DFT results

Mn5O8 (space group #12), (31-1) surface, on: cation by r2SCAN+U → adsorption energy of CO on a metal or metalloid ion -0.54 eV, adsorption energy of H2O on a metal or metalloid ion -0.95 eV, adsorption energy of CO on a metal or metalloid ion less that of H2O 0.41 eV
LiTb4Ni (space group #216) by r2SCAN → shear modulus 16 GPa, Young's modulus 44 GPa
TiNb3Re2B4 (space group #63) by r2SCAN → magnetic moment 0.00 μB per atom
AlGeTe (space group #164) by r2SCAN+rVV10 → energy of a vacancy of Te in a face 3.21 eV
Pt4Bi3Sb5 (space group P1) by r2SCAN → shear modulus 54 GPa, Young's modulus 138 GPa
double perovskite Ba2InTaO6, point defect K_Ba by r2SCAN, against HSE06's band edges → dopant acceptor level above the valence-band top 0.60 eV, defect's deepest level, from the nearer band edge 0.60 eV
Mg3Cr2O8 (space group #64) by r2SCAN+U → magnetic moment 0.15 μB per atom
CaRu2Ge2 (space group #129) by r2SCAN → density 7.18 g/cm³, energy above competing phases 121 meV/atom, cohesive energy 4.93 eV/atom, states at Fermi level 0.49 per eV per atom
RbSbO3 (space group #34) by r2SCAN+rVV10 → volume 15.2 Å³ per atom
Ag2BeSiO4 (space group Pc) by r2SCAN → magnetic moment 0.00 μB per atom
Pr3Sm2Ge3 (space group I4cm) by r2SCAN → shear modulus 29 GPa, Young's modulus 71 GPa
Zn12As7Te2 (space group #12), (100) surface by PBEsol (remark: perhaps lowered by a distortion) → surface energy 0.46 J/m²
SnONH (space group #160) by HSE06 → theoretical least direct gap 3.42 eV
LaGe2 (space group #191), (11-22) surface by r2SCAN+rVV10 → surface energy 0.76 J/m²
Ca3CdZnAs2Se2 (space group R3m) by r2SCAN+rVV10 → volume 23.9 Å³ per atom
LiFeO2 (space group P63mc), (0001) surface by r2SCAN → surface energy 0.95 J/m²